First-principles data

- YAg4Zn [C2/m]: r2SCAN N(EF) 0.37 per eV per atom
- Y2SrTe4 [Pnma]: r2SCAN+rVV10 shifted to the HSE06 gap refractive index in the long-wavelength limit 2.76, high-frequency relative permittivity 7.60, n at 589 nm 3.20, long-wavelength Δn 0.049, birefringence at a wavelength of 589 nm 0.152, direct absorption onset at α = 1 μm⁻¹ 2.14 eV
- Sn2In3Ni5 [Cmcm]: r2SCAN ratio of absorption cross-section to particle volume for a small sphere suspended in water at wavelengths of 400 to 700 nm 15 μm²/μm³, ratio of absorption cross-section to particle volume for a small sphere suspended in water at wavelengths of 700 to 1350 nm 7.1 μm²/μm³
- Ni2CdRb3F9 [P-3m1]: r2SCAN+U E_form -2.68 eV atom⁻¹
- Pt6Ba2GeSi [C2/m]: r2SCAN average volume per atom 21.4 A^3/atom
- CaIn [Cmmm]: r2SCAN R at λ = 450 nm 57 %, R at λ = 550 nm 56 %, R at λ = 633 nm 62 %, R at λ = 650 nm 63 %
- Ca3MoN4 [Pnma]: r2SCAN average volume per atom 14.4 A^3/atom
- C2H10AlN [P21/c]: r2SCAN+rVV10 conduction-band density-of-states effective mass 1.4 m_e, effective conduction band density of states (300 K) 4.1e+19 per cm³, ΔE to next CB 0.16 eV, effective mass of a hole (m*h) 3.2 m_e, mh* (DOS) 3.4 m_e, effective density of states in the valence band at 300 K 1.6e+20 per cm³
- Ga5PtIrLa [Imm2]: r2SCAN La 5d electron count per atom (filled states) 2.0, centroid of the occupied La 5d PDOS (EF = 0) -2.75 eV, La 4f electron count per atom (filled states) 0.2, centroid of the occupied La 4f PDOS (EF = 0) -1.52 eV, Ir 5d electron count per atom (filled states) 8.1, centroid of the occupied Ir 5d PDOS (EF = 0) -3.07 eV
- Ag2TmDyTe4 [Cmm2]: r2SCAN+rVV10 electron m* (∥ c) 0.36 m_e, me* along b 0.60 m_e, effective electron mass in the a direction 1.6 m_e
- GaZn2AsO6 [C2/c]: r2SCAN bulk modulus B0 176 GPa
- VCdTlO4 [P21/m]: r2SCAN+rVV10 electron effective mass me* at 6° from a 1.3 m_e, me* along b 3.1 m_e, effective mass of electrons at an angle of 6° to the normal of the ab plane 4.1 m_e
- BaSrMgWO6 [F-43m]: r2SCAN mean net atomic charge of Ba from Bader analysis 1.59 e, mean net atomic charge of Sr from Bader analysis 1.66 e, mean net atomic charge of Mg from Bader analysis 1.77 e, mean net atomic charge of W from Bader analysis 3.11 e, mean net atomic charge of O from Bader analysis -1.35 e
- ZnCu12Ge3 [P4/mmm]: r2SCAN E_form 0.01 eV atom⁻¹
- InCs4Br5 [I4]: r2SCAN+rVV10 shifted to the HSE06 gap ordinary-ray index of refraction at a wavelength of 589 nm 1.80, refractive index along the c axis at 589 nm 1.82
- K3Ac2BiO6 [C2/m]: r2SCAN K 3p electron count per atom (filled states) 5.9, centre of gravity of the occupied K 3p states with respect to the top of the valence band -12.92 eV, Bi 6s electron count per atom (filled states) 1.8, centre of gravity of the occupied Bi 6s states with respect to the top of the valence band -8.11 eV, Bi 6p electron count per atom (filled states) 1.4, centre of gravity of the occupied Bi 6p states with respect to the top of the valence band -3.02 eV